crystal & symmetry & system & theory & remark & result \\
\hline
B substituted for Si at the Σ3 (112)[1-10] STGB in cubic fluorite-type CoSi$_2$ & - & A = 1.04 nm² per solute & DFT (r2SCAN) & not checked against measurements & segregation energy from a substitutional site in bulk CoSi2 (negative if bound) (most stable site) -0.94 eV \\
low-density a-InGaZnO$_4$ model with ρ = 4.75 g·cm⁻³ & - & Ga atom (neighbours O at 1.80, 1.86 and 1.88 Å; nearest metal Zn at 2.79 Å; 1.78 Å from the defect) with the most spin in its sphere at an O vacancy (charge +1; the missing O was bonded to 2 In and 1 Ga; nearest metals Ga at 1.8 Å, In at 2.3 Å, In at 2.6 Å, Zn at 2.7 Å and Ga at 3.1 Å) & DFT (r2SCAN) & not checked against measurements; a learned potential made the glass; this method's Ga and In couplings were 30 to 70% too small in two measured radicals; the isotropic part lacks core polarization; this form is never the stable one in HSE06 & isotropic ⁶⁹Ga hyperfine coupling 1758 MHz; principal ⁶⁹Ga hyperfine value (smallest in size) 1692 MHz; principal ⁶⁹Ga hyperfine value (middle in size) 1694 MHz; principal ⁶⁹Ga hyperfine value (largest in size) 1887 MHz \\
(2×2)-O_fcc/Ir(111) at θ_O = 0.25 & - & Cl atom (in a molecule with no bond to the surface; bonded to 2 F) of intact adsorbed ClF3, adsorption density 0.98 nm⁻² & r2SCAN ΔSCF on r2SCAN+rVV10 geometries & its lab check passed, but had no case like this; partly dissociated, with a bond stretched by over 18%; at best metastable, as a reacted form is lower; a charge-transfer final state, so the main line may lie higher & core-level Cl 2p3/2 binding energy (from the Fermi level, calibrated to one measured line) 201.12 eV \\
alpha-quartz silica & - & boron-germanium pair (B$_{Si}$–Ge$_{Si}$), charge 0, spin 1/2, about C1 symmetry, nucleus: B with 3 O at 1.37 Å, part of the defect, 2.31 Å from the atom with the most spin & DD-PBE0 on HSE06 geometries & - & isotropic ¹¹B hyperfine coupling a -0.17 MHz; axial ¹¹B hyperfine coupling b (A∥ = a + 2b) 1.57 MHz; quadrupole coupling eQVzz/h of ¹¹B 3.52 MHz; net spin on the atom (in its Voronoi cell) -0.003 electrons \\
a-InZnO (In:Zn = 1:1) & - & O atom (bonded to 4 In; to 3 In without the defect; 3.24 Å from the defect) at interstitial H (charge -1; as H on metal; nearest metals Zn at 1.6 Å, In at 1.9 Å, Zn at 2.4 Å, Zn at 2.7 Å and In at 2.8 Å) & DFT (r2SCAN) & such values missed their lab check; a learned potential made the glass; usually not the lowest form at this charge & quadrupole coupling C_Q of ¹⁷O 3.65 MHz; field-gradient asymmetry η 0.48 \\
(2×2)-O/Ru(0001) (0.25 ML, hcp hollow) & - & surface Ru atom (bonded to 9 Ru, and to Hf of the adsorbate; 1.2 Å below the adsorbate-free surface's top heavy atom) beside the adsorbed product of the step HfCl4 → HfCl3* + Cl*, adsorption density 0.99 nm⁻² & PBEsol ΔSCF on r2SCAN+rVV10 geometries & its lab check passed, but had no case like this; the product may have lower forms & core-level Ru 3d5/2 binding energy (from the Fermi level, calibrated to one measured line) 279.52 eV; core-level Ru 3d5/2 binding-energy shift (relative to the substrate's own line) -0.47 eV \\
atomic Cl adsorbed on Mo(110), with half a layer of O in threefold hollows (2×1) & - & 0.89/nm² coverage & r2SCAN+rVV10 & not checked against measurements & adsorption energy (negative if bound) -3.97 eV; adsorption energy (against half a free Cl2 molecule) -2.66 eV \\
silicon nitride & P6$_3$/m & mode I cleavage on (0001), β-Si$_3$N$_4$ structure, cleaved at an interlayer spacing of 1.45 Å, each surface terminated by both Si and N & DFT (r2SCAN) & not checked against measurements & rigid work of separation (both faces together, unrelaxed) 7.67 J/m²; peak traction (in rigid separation) 62.2 GPa; opening at the peak traction 0.45 Å; rigid work of separation per broken bond 4.00 eV \\